Simulation summary

According to DFT-r2SCAN, the scandium–vacancy complex (ScAl–VAl) in 2H-AlN (μ_tot(q = 0) = 3 μB, μ_tot(q = -1) = 2 μB) (remark: the spin is unsure; such barriers missed their lab check, and real ones can be far lower) has a classical hole-capture energy barrier from the crossing of the configuration-coordinate curves, initial charge -1 of 0.42 eV and a Marcus barrier for hole capture in charge state -1 of 0.25 eV.
At the DFT-r2SCAN level, a technetium atom occupying a germanium lattice site (TcGe) in rutile GeO2 (μ_tot(q = +1) = 2 μB, μ_tot(q = 0) = 3 μB) (remark: such barriers missed their lab check, and real ones can be far lower) shows a classical electron capture barrier at charge +1 from the configuration coordinate diagram of 0.30 eV, a Marcus activation energy for electron capture by the defect in charge state +1 of 0.34 eV, a classical hole-capture energy barrier from the crossing of the configuration-coordinate curves, initial charge 0 of 0.00 eV and a Marcus barrier for hole capture in charge state 0 of 0.00 eV.
According to DFT-r2SCAN, the zinc–chromium complex (Zn_Si–Cr_i) in diamond cubic Si (space group Fd-3m, no. 227) (μ_tot(q = 0) = 4 μB, μ_tot(q = -1) = 5 μB) (remark: such barriers missed their lab check, and real ones can be far lower) has a classical electron capture barrier at charge 0 from the configuration coordinate diagram of 0.01 eV, a Marcus activation energy for electron capture by the defect in charge state 0 of 0.01 eV and a Marcus barrier for hole capture in charge state -1 of 1.31 eV.
According to DD-r2SCAN, Rh on Hf's site in HfZrO4 (space group Pc) (net spin 1 μB at charge -2 and 0 μB at charge -3, in a metastable form at charge -3) (remark: a lower electronic state was found; one vibration describes it poorly; such barriers missed their lab check, and real ones can be far lower) has a classical electron capture barrier at charge -2 from the configuration coordinate diagram of 0.01 eV and a Marcus activation energy for electron capture by the defect in charge state -2 of 0.00 eV.
At the HISS level, a phosphorus atom occupying a silicon lattice site (PSi) in Si2N2O (space group Cmc21, no. 36) (total magnetization (μB): 1 for q = -2, 0 for q = -3, metastable minimum for q = -2) (remark: it has rearranged away from the named sites; one charge is never the lowest (negative U); such barriers missed their lab check, and real ones can be far lower) shows a classical electron capture barrier at charge -2 from the configuration coordinate diagram of 0.00 eV and a Marcus activation energy for electron capture by the defect in charge state -2 of 0.00 eV.
According to DFT-HSE06, Al on Si's site in ZrSiO4 (space group I41/amd) (net spin 2 μB at charge +1 and 1 μB at charge 0) (remark: the same atoms are lower as another defect; from an extrapolated curve; such barriers missed their lab check, and real ones can be far lower) has a classical hole-capture energy barrier from the crossing of the configuration-coordinate curves, initial charge 0 of 0.17 eV and a Marcus barrier for hole capture in charge state 0 of 0.15 eV.
At the DFT-r2SCAN level, a tungsten atom occupying a gallium lattice site (WGa) in zinc-blende GaAs (space group F-43m, no. 216) (μ_tot(q = +1) = 2 μB, μ_tot(q = 0) = 1 μB) (remark: the spin is unsure; from an extrapolated curve; such barriers missed their lab check, and real ones can be far lower) shows a classical electron capture barrier at charge +1 from the configuration coordinate diagram of 0.06 eV.
At the DFT-HSE06 level, the carbon–lanthanum complex (CO–LaHf) in monoclinic HfO2 (O site with 3 Hf ligands, mean bond length 2.08 Å, net spin moment 2 μB when the charge is +1 and 1 μB when it is 0, metastable geometry at charge 0) (remark: it has rearranged away from the named sites; one charge is never the lowest (negative U); the host also self-traps holes; such barriers missed their lab check, and real ones can be far lower) shows a classical hole-capture energy barrier from the crossing of the configuration-coordinate curves, initial charge 0 of 0.71 eV and a Marcus barrier for hole capture in charge state 0 of 0.77 eV.
At the HISS level, a molybdenum atom occupying a zinc lattice site (MoZn) in wurtzite ZnO (space group P63mc, no. 186) (μ_tot(q = +3) = 1 μB, μ_tot(q = +2) = 2 μB) (remark: such barriers missed their lab check, and real ones can be far lower) shows a classical electron capture barrier at charge +3 from the configuration coordinate diagram of 0.20 eV, a Marcus activation energy for electron capture by the defect in charge state +3 of 0.22 eV, a classical hole-capture energy barrier from the crossing of the configuration-coordinate curves, initial charge +2 of 0.01 eV and a Marcus barrier for hole capture in charge state +2 of 0.01 eV.
At the DFT-HSE06 level, an iron atom occupying a tin lattice site (FeSn) in tetragonal rutile SnO2 (μ_tot(q = 0) = 4 μB, μ_tot(q = -1) = 5 μB) (remark: from an extrapolated curve; such barriers missed their lab check, and real ones can be far lower) shows a classical hole-capture energy barrier from the crossing of the configuration-coordinate curves, initial charge -1 of 0.00 eV.
According to DFT-r2SCAN, the zinc–vacancy complex (ZnGa–VGa) in ZnGaInO4 (space group P2/m, no. 10) (no cation disorder, net spin moment per supercell 4 μB in charge state +2 and 3 μB in charge state +1) (remark: the same atoms are lower as another defect; one charge would lose its carrier to a band; depends on the cell's size; such barriers missed their lab check, and real ones can be far lower) has a classical hole-capture energy barrier from the crossing of the configuration-coordinate curves, initial charge +1 of 0.30 eV.
According to DFT-r2SCAN, a silver interstitial (Ag_i) in alpha-Al2O3 (μ_tot(q = +3) = 2 μB, μ_tot(q = +2) = 1 μB) (remark: the same atoms are lower as another defect; such barriers missed their lab check, and real ones can be far lower) has a classical hole-capture energy barrier from the crossing of the configuration-coordinate curves, initial charge +2 of 0.08 eV and a Marcus barrier for hole capture in charge state +2 of 0.08 eV.
According to HISS, Sn on Y's site in cubic Y2O3 (space group Ia-3) (on the Y site with 6 O neighbours at a mean 2.28 Å, net spin 0 μB at charge +1 and 1 μB at charge 0) (remark: one charge is never the lowest (negative U); from an extrapolated curve; such barriers missed their lab check, and real ones can be far lower) has a classical electron capture barrier at charge +1 from the configuration coordinate diagram of 0.00 eV and a Marcus activation energy for electron capture by the defect in charge state +1 of 0.02 eV.
At the DFT-r2SCAN level, a vacancy of Ti in rutile TiO2 (space group P42/mnm) (net spin 1 μB at charge -3 and 0 μB at charge -4) (remark: one charge is never the lowest (negative U); one charge would lose its carrier to a band; depends on the cell's size; the host also self-traps holes; from an extrapolated curve; such barriers missed their lab check, and real ones can be far lower) shows a classical hole-capture energy barrier from the crossing of the configuration-coordinate curves, initial charge -4 of 0.46 eV and a Marcus barrier for hole capture in charge state -4 of 0.48 eV.
At the DFT-HSE06 level, a mercury atom occupying an indium lattice site (HgIn) in bixbyite In2O3 (space group Ia-3, no. 206) (In site surrounded by 6 O atoms averaging 2.19 Å away, m_tot(q = 0) = 1 μB, m_tot(q = -1) = 0 μB) (remark: the host also self-traps holes; from an extrapolated curve; such barriers missed their lab check, and real ones can be far lower) shows a classical hole-capture energy barrier from the crossing of the configuration-coordinate curves, initial charge -1 of 0.27 eV.
According to DD-r2SCAN, the carbon–vacancy complex (CSi–VSi) in 4H-SiC (hk configuration on Si sites, total magnetic moment 2 μ_B for q = -2 and 1 μ_B for q = -3) (remark: the spin is unsure; from an extrapolated curve; such barriers missed their lab check, and real ones can be far lower) has a classical electron capture barrier at charge -2 from the configuration coordinate diagram of 0.02 eV.